First-principles data

- Pd3Bi (I4/mmm): r2SCAN density 12.68 g/cm³, cohesive energy 3.88 eV/atom, states at Fermi level 0.36 per eV per atom